1L-GeSe in the SnS-type phase (at +4% biaxial strain, in a form with the cell's two metals shifted opposite ways, on the polar form's lattice) was studied in LDA (remark: not checked against measurements), where its energy difference ΔE relative to the polar phase equals 89.39 meV per 4-atom cell.
Within PBEsol, 1L-SnSe in the SnS-type phase (at +2% strain along the armchair axis with the other axis held, in a form with no polar shift, on the polar form's lattice) (remark: not checked against measurements) is found to have an energy difference ΔE relative to the polar phase of 3.60 meV per 4-atom cell.
Within LDA, 1L-SnS (SnS-type) (at +2% strain along the zigzag axis with the other axis held, in a form with the polar displacement turned along the zigzag axis, on the polar form's lattice) (remark: not checked against measurements; the polar form has no barrier to reversal) is found to have an energy difference ΔE relative to the polar phase of -3.62 meV per 4-atom cell.
Within r2SCAN, 1L-GeS in the SnS-type phase (biaxially strained by -1%, polar distortion removed, polar-phase cell retained) (remark: not checked against measurements) is found to have an energy difference ΔE relative to the polar phase of 961.59 meV per 4-atom cell.